According to r2SCAN, trigonal MgN₂Zn₂ (P3̄m1) (-1% biaxial strain parallel to (0001)) has a volume of 11 Å³ per atom.
According to HSE06, hexagonal CdSc₂ (P6₃/mmc) has a bulk modulus of 68 GPa.
According to HSE06, trigonal Ir₂O₆Sr (P3̄1m) has a net moment of 0.0 μB per atom.
At the MACE-MPA-0+D3(BJ) (machine-learned potential) level, trigonal P₂Se₃ (P3̄m1) shows a lowest optical phonon at the zone centre (negative if imaginary) of 70.33 cm⁻¹.
According to PBEsol, Zr2Al3 (P4/m) has a volume of 18 Å³ per atom.
At the TM level, cubic ordered In₀.₇₅Ga₀.₂₅ (Pm3̄m) shows an energy of formation of 0.0 eV per atom.
At the rVV10 level, rhombohedral MoS₆V₂ (R3̄) (under uniaxial strain of +1.6% in the [112̄0] direction) shows a calculated band gap of 0.0 eV.
According to PET-OMat-S (machine-learned potential), hexagonal Au₅Mn (P6̄2m) has an elastic constant C44 of 22.83 GPa, a Poisson's ratio (Hill average) of 0.410, a longitudinal speed of sound in a polycrystal of 3.104 km/s, a transverse speed of sound in a polycrystal of 1.210 km/s and an elastic Debye temperature of 157.3 K.